AuPO4 [C2/c], Ge substituting for Au, 1 in 6
functional: DFT (LDA)
cell spin magnetic moment: 1 Bohr magnetons
largest local magnetic moment (spin contribution): 0.493 Bohr magnetons

FePd2S2 [Ibam, orthorhombic]
functional: PET-OMat-S (machine-learned potential)
shear modulus (VRH average): 34.40 GPa
modulus of elasticity (Hill average): 93.79 GPa
maximum phonon frequency at Γ (simulation cell): 406.7 cm⁻¹
isotropic Poisson ratio (VRH): 0.363
polycrystalline longitudinal sound velocity: 4.591 km/s
speed of sound (shear waves, polycrystal): 2.127 km/s

Ga3HfRh4 [P4/mmm, tetragonal]
functional: DFT-HSE06
electronic DOS in a window of about ±0.4 eV centered on the Fermi energy: 0.267 states/eV per atom

LiO2Yb, film, in (001) orientation,, film thickness ~7 Å
functional: DFT-PBEsol
work function: 3.79 eV

Zr2InN [R-3m], (11-20) surface, 6.5 Å film
functional: r2SCAN+SOC
work function: 3.21 eV

HfSeTe, sheet
functional: DFT-PBEsol
work function: 4.93 eV

HfAuN [Pmmn]
functional: DFT-r2SCAN
electronic DOS in a window of about ±0.2 eV centered on the Fermi energy: 0.146 states/eV per atom

SrMgGa4 [P-6m2], (11-20) surface, 6.6 Å film
functional: r2SCAN+D3(BJ)
surface energy γ: 0.90 J m⁻²

TaCu3Zn2 [P4/mmm]
functional: r2SCAN+SOC
electronic DOS in a window of about ±0.4 eV centered on the Fermi energy: 0.393 states/eV per atom

SrAl4O7 [C2/c], As substituting for Al (site 1 of 2), 1 in 16
functional: DFT-HSE06
computed width of the largest electronic gap close to EF: 4.861 eV
computed energy of the lowest unoccupied state relative to the highest occupied state: 4.861 eV
measured: SrAl4O7 (C2/c): optical gap 5.11 eV (powder, doped with 15% Dy3+, combustion synthesis, UV absorption)

khatyrkite (Al2Cu)
functional: optB88-vdW
electronic DOS in a window of about ±0.4 eV centered on the Fermi energy: 0.349 states/eV per atom

Fe3CoNi, (11-20) film, about 7 Å thick, with Mn for the outermost Fe
functional: WC
magnetization M: 2.26 μ_B/atom

C2NZr3 [C2/m, monoclinic]
functional: DFT-r2SCAN
lattice parameter a: 5.726 Å
b-axis length: 3.305 Å
c-axis lattice parameter: 8.098 Å
crystallographic density Dx: 6.754 g/cm³
mean nearest-neighbor separation: 2.317 Å
average distance between Zr and its 6 nearest neighbours: 2.338 Å

chalcopyrite CdGeP2, Co_Cd, 1 out of 10
functional: DFT-PBEsol
cell spin magnetic moment: 2.926 Bohr magnetons
largest local magnetic moment (spin contribution): 1.596 Bohr magnetons

Fe2CuAl3 [P4/mmm]
functional: DFT (LDA)
magnetization M: 0.07 μ_B/atom

MoSe4V [Pmma, orthorhombic], Cl_Se (next to 1 Mo and 2 V), 1 out of 16
functional: SevenNet-0 (machine-learned potential)
remark: doubtful: it includes the strain energy of another functional's geometry
ΔE_sub: -0.37 eV

Lu2MoO6 [I-42m], (101) surface, 15.4 Å film
functional: DFT-PBEsol
ionization potential: 6.51 eV

thortveitite-type Ge2O7Sc2 [C2/m, monoclinic]
functional: r2SCANh
computed width of the largest electronic gap close to EF: 6.129 eV
computed energy of the lowest unoccupied state relative to the highest occupied state: 6.129 eV

Na6Ca3Ge3Se2Br16 [P1], middle pair
functional: DFT (LDA)
remark: doubtful: it includes the strain energy of another functional's geometry
defect–defect interaction energy (negative if attractive): -1.353 eV

C3Lu2N6 [R32, rhombohedral], As_N, 1 out of 18
functional: vdW-DF2
remark: doubtful: it includes the strain energy of another functional's geometry
ΔE_sub: 2.56 eV

AuBi [Fddd, orthorhombic], (001) surface plane, 11.6 Å slab
functional: PET-MAD-S 1.6 (machine-learned potential)
surface energy γ: 0.34 J m⁻²

α-O3SiSr [C2/c, monoclinic], S_O (site 4 of 5), 1 out of 18
functional: MACE-MPA-0 (machine-learned potential)
ΔE_sub: 3.46 eV

ZrTiPt2Si2 [R3m]
functional: PET-MAD-S 1.6 (machine-learned potential)
elastic constant C44: 59.83 GPa
isotropic Poisson ratio (VRH): 0.329
polycrystalline longitudinal sound velocity: 5.354 km/s
speed of sound (shear waves, polycrystal): 2.705 km/s
Debye temperature ΘD from the average sound velocity: 345.1 K

Ba4AsSe2 [Cmcm], (110) surface, 8.7 Å film
functional: r2SCAN+SOC
ionization potential: 2.02 eV